crystal; symmetry; case; method; remark; result
W; Pm-3n; Na diffusion by exchange with a vacancy, substitutional on the W site, paired with V_W; DFT-r2SCAN; this method missed its lab check on differences between solutes; "activation energy of diffusion with equilibrium vacancies 6.18 eV; activation energy of diffusion at a fixed vacancy concentration 2.41 eV"
Ni3Si (nickel silicide); Pm-3m; Cu diffusion by exchange with a vacancy, substitutional on the Ni site, paired with a Ni vacancy, chemical potentials limited by the elemental phases or spontaneous vacancy formation, competing compounds neglected; RPBE on r²SCAN geometries; "the same calculation in r2SCAN missed its lab check; an upper bound; diffusion in real samples may be far faster"; "activation energy of diffusion with equilibrium vacancies (Ni-rich) 2.27 eV; activation energy of diffusion with equilibrium vacancies (Si-rich) 1.71 eV"
TaC; Fm-3m; Cd migration by the vacancy mechanism, on Ta's site, paired with a vacancy of Ta, rich limits set by the pure elements or spontaneous vacancies, ignoring other compounds; RPBE on r²SCAN geometries; "the same calculation in r2SCAN missed its lab check; an upper bound; diffusion in real samples may be far faster"; "activation energy of diffusion with equilibrium vacancies (Ta-rich) 7.50 eV; activation energy of diffusion with equilibrium vacancies (C-rich) 7.09 eV"
ScAl intermetallic; Pm-3m; Pd diffusion by exchange with a vacancy, substitutional on the Al site, paired with an Al vacancy, chemical potentials limited by the elemental phases or spontaneous vacancy formation, competing compounds neglected; RPBE on r²SCAN geometries; "the same calculation in r2SCAN missed its lab check; the whole cell distorts, so it may depend on the cell's size; an upper bound; diffusion in real samples may be far faster"; "activation energy of diffusion with equilibrium vacancies (Sc-rich) 2.66 eV; activation energy of diffusion with equilibrium vacancies (Al-rich) 3.52 eV"
Ag; Fm-3m; Na diffusion by exchange with a vacancy, substitutional on the Ag site, paired with V_Ag; DFT-r2SCAN; this method missed its lab check on differences between solutes; "activation energy of diffusion with equilibrium vacancies 1.33 eV; activation energy of diffusion at a fixed vacancy concentration 0.49 eV"
TaN; P-6m2; Cd migration by the vacancy mechanism, on Ta's site, paired with a vacancy of Ta, rich limits set by the pure elements or spontaneous vacancies, ignoring other compounds; optB86b-vdW on r²SCAN geometries; "the same calculation in r2SCAN missed its lab check; diffusion in real samples may be far faster"; "activation energy of diffusion with equilibrium vacancies (Ta-rich) 6.50 eV; activation energy of diffusion with equilibrium vacancies (N-rich) 3.83 eV"
RuTi intermetallic; Pm-3m; Re diffusion by exchange with a vacancy, substitutional on the Ru site, paired with a Ru vacancy, chemical potentials limited by the elemental phases or spontaneous vacancy formation, competing compounds neglected; RPBE on r²SCAN geometries; "the same calculation in r2SCAN missed its lab check; diffusion in real samples may be far faster"; "activation energy of diffusion with equilibrium vacancies (Ru-rich) 6.80 eV; activation energy of diffusion with equilibrium vacancies (Ti-rich) 5.32 eV"